compound	space group	system	observed	theory	result
cubic Cr3Ge	Fm-3m	-0.5% biaxial strain in the (111) plane	unstrained Cr3Ge (cubic, Pm-3n): density = 7.68 g/cm³ (theoretical)	GGA-PBEsol	unit-cell parameter a 5.743 Å; ρ 8.017 g cm⁻³; average nearest-neighbor distance 2.482 Å; minimum first-shell distance around Ge 2.483 Å; maximum first-shell bond length around germanium 2.498 Å; (111) out-of-plane strain 0.352 %
tetragonal Ba5In	P4/mmm	+2% uniaxial strain along [100]	-	HSE	density of states N(E) averaged over approximately EF ± 0.2 eV 1.005 states/eV per atom